Calculations on an O vacancy with added H near the interface of amorphous Al2O3 on amorphous In3GaZn2O8 (1.3 Å into the amorphous Al2O3 from interface 1) with HSE06 hybrid DFT (remark: one site in one model; a nearby site is lower; a lower state of another sort isn't counted; a lower structure may be missing; the passivant doesn't stay bonded at the defect; includes a wider rearrangement of the stack; its depth differs with its charge; not checked against measurements) yield a binding energy (positive if bound) relative to interstitial H 5.8 Å into the amorphous Al2O3 (Fermi level at the VBM of amorphous In3GaZn2O8) of 1.22 eV and a binding energy (positive if bound) relative to interstitial H 5.8 Å into the amorphous Al2O3 (Fermi level at the CBM of amorphous In3GaZn2O8) of 1.22 eV.